formula	symmetry	system	functional	remark	result
Al-terminated D023 Al3Zr(101) with a flat, clean surface	-	cut with its top layer 0.49 Å above the next (Al) layer, termination variant 1, primitive surface cell	r2SCAN	not checked against measurements	share of reflected electrons that change band 0.30
GeSi3	P-4m2	Pd on Si's site, an ordered alloy, on the 1c site with 4 Si neighbours at a mean 2.36 Å	r²SCAN with HSE06 band edges	less sure for a partly filled d or f shell; a charge may not be stable; this method missed its lab check	ε(2+/+) − E_v 0.03 eV; E_c − ε(2+/+) 0.89 eV
HfCl4 + CH3 → HfCl3 + CH3Cl (abstraction, gas phase)	-	-	ωB97M-V//ωB97X-D3(BJ)	-	Eckart tunneling correction factor for the highest transition state at 100 °C 1; Eckart tunneling correction factor for the highest transition state at 200 °C 1; Eckart tunneling correction factor for the highest transition state at 300 °C 1; Eckart tunneling correction factor for the highest transition state at 400 °C 1
Al(N(CH3)2)3I on the Al termination of Al3Ti(110)	-	-	rev-vdW-DF2	-	net atoms-in-molecules (AIM) charge of the adsorbate -1.13 e; work function shift on adsorption at 1 adsorbate per 1.87 nm² -0.23 eV; ω_max of the adsorbate (harmonic) 3071 cm^-1
Ir-for-Pd substitution in suspended single-layer penta-PdS2	-	-	r²SCAN+rVV10	a lower bound, as the guest's own compounds aren't counted; not checked against measurements	formation energy in charge state 0, S-rich conditions, with Ir in equilibrium with fcc Ir 0.42 eV; formation energy in charge state 0, Pd-rich conditions, with Ir in equilibrium with fcc Ir 1.07 eV
fluorine-terminated silicon (111) with one Si-F bond per top-layer atom	-	etch step (*Si)SiF3 + H2O(g) → *SiH + SiF3(OH)(g) (H2O breaking the last Si-Si back bond; once the site has reacted with 2 F2), 1.15 nm² cell	r²SCAN+rVV10	this method missed its lab check on barriers; an adsorbed atom starts beneath the surface; may include the relief of strain in an etched pit; other bonds change too	E_a,rev (from adsorbed products) 2.14 eV
pristine Cu(111) compared to a-Al2O3 with a surface OH density of 7.2 per nm²	-	initial uptake of isopropoxodimethylaluminium after the inhibitor acetic acid (100 Pa; a full layer wherever it stays), precursor at 10 Pa	transition-state theory on rev-vdW-DF2//r²SCAN+rVV10 (no better than guessing on published processes)	this method missed its lab check on sticking probabilities; first steps on ideal surfaces, not a film's selectivity; one patch of a glass that a learned potential made; the limits are for a further step that takes 1 s or no time; the slab has a lower form; this approach missed its lab check on selectivity; uptake on Al2O3 may be too low; uptake on Cu(111) is rough	lower limit of log_10[R_uptake(Cu(111))/R_uptake(Al2O3)] at 150 °C 15.4; lower limit of log_10[R_uptake(Cu(111))/R_uptake(Al2O3)] at 250 °C 13.2; lower limit of log_10[R_uptake(Cu(111))/R_uptake(Al2O3)] at 350 °C 17.8; maximum log10 ratio of uptake rates, Cu(111) over Al2O3, at 150 °C (upper bound) 17.8; maximum log10 ratio of uptake rates, Cu(111) over Al2O3, at 250 °C (upper bound) 15.1; maximum log10 ratio of uptake rates, Cu(111) over Al2O3, at 350 °C (upper bound) 20.9
reaction SiHCl2* → SiHCl* + Cl* on Ru/Si-terminated CsCl-type RuSi(110)	-	-	harmonic transition-state theory on optB88-vdW//rev-vdW-DF2	the same calculation in rev-vdW-DF2 missed its lab check on barriers	log₁₀ of the forward rate constant k_f (s⁻¹) at 200 °C 4.6; log₁₀ of the forward rate constant k_f (s⁻¹) at 300 °C 6.1; log₁₀ of the forward rate constant k_f (s⁻¹) at 400 °C 7.1; 300 °C reverse rate constant per site at unit coverages, log10(k/s⁻¹) 10.2
GaP	-	V_P, in its lowest form at each charge	HSE06	not checked against measurements	ΔE_f (q = +1, E_F = E_VBM) at a hydrostatic volume change ΔV/V_0 = -1.5% -59 meV; ΔE_f (q = +1, E_F = E_VBM) at a hydrostatic volume change ΔV/V_0 = +1.5% 41 meV; ΔE_f at -2% biaxial strain in the (001) plane, lowest-energy defect orientation, q = +1, E_F = E_VBM -112 meV; ΔE_f at +2% biaxial strain in the (001) plane, lowest-energy defect orientation, q = +1, E_F = E_VBM 139 meV; ΔE_form (-1% strain, uniaxial stress ∥ [110], q = +1, E_F at VBM, most stable orientation) -22 meV; ΔE_form (+1% strain, uniaxial stress ∥ [110], q = +1, E_F at VBM, most stable orientation) 20 meV
N-transfer step from adsorbed CCN to the Ru(0001) surface, CCN* → C2* + N*	-	-	rev-vdW-DF2	this method missed its lab check	barrier height from the adsorbed reactant to the transition state 1.08 eV
hydroxylated bixbyite In2O3(111) surface with 3.4 bridging OH/nm²	-	band of the antisymmetric C-H stretch of CH3 bonded to Si (6 modes per cell) at the reacting site after the step O-H* + SiMe3(NMe2) → O-SiMe3* + HNMe2, 1.8 nm² cell	r²SCAN+rVV10	such values missed their lab check in r2SCAN+rVV10; noisy force constants; the product may have lower forms	lower end of the band's harmonic frequency range 3048 cm^-1; maximum harmonic wavenumber among the band's modes 3096 cm^-1; harmonic vibrational frequency for an electric field normal to the surface 3083 cm^-1; ω_harm (E ∥ surface) 3073 cm^-1
zircon-type HfSiO4	-	Sb_Hf, in its lowest form at each charge	DD-r²SCAN	not checked against measurements	ε(+/−) − E_v 4.21 eV; pressure coefficient of ε(+1/-1) − E_V 51 meV/GPa; pressure derivative of the (+1/-1) level depth below the conduction-band minimum -26 meV/GPa